Task: estimate the PBEsol result for YTiP2 (space group #166).
Answer: calculated bandgap energy 0.00 eV